With PBE+U, we obtain for Ni2O5Y2 in Pbam a magnetic moment per atom of 0.00 μB/atom.

With MACE-MPA-0 (machine-learned potential), we obtain for an atomically thin sheet of MoS2 (ε = +1% along the shortest lattice translation, zero transverse strain) (remark: without LO-TO splitting) a highest Γ-point phonon frequency of 444 1/cm.

With PBE, we obtain for MoReS6 in P4/m a density of states within about 0.2 eV of the Fermi energy of 0.358 states/eV per atom.

Calculations on HfN5Ti2Zr2 in C2/m (+2% equibiaxial strain in (001)) with PBE yield a computed energy gap of 0.00 eV.

With HSE06@PBE, we obtain for α-quartz BeF2 in P3121 (+2.25% shear strain between [11-20] and [0001]) a computed direct band gap of 10.59 eV.

Calculations on Cd2Hg2Se3Te in Pm with PBEsol yield a computed energy gap of 0.00 eV.

With PBEsol, we obtain for AgBr6Rb2Sb in Fm-3m an electron effective mass m* of 0.26 m₀.

With r2SCAN, we obtain for TiWO5 in Pmn21 (remark: doubtful: it includes the strain energy of another functional's geometry) a ΔHf of -2.63 eV atom⁻¹.